Calculated properties

Crystal	Symmetry	Case	Functional	Calculated energy band gap [eV]
C₈H₆N₂O₂Se₄	P1̄	(100)-plane biaxial strain: +1.6%, cell clamped out of plane	rVV10	0.49
MoIrNi	P2₁/m	-	HSE06	0.00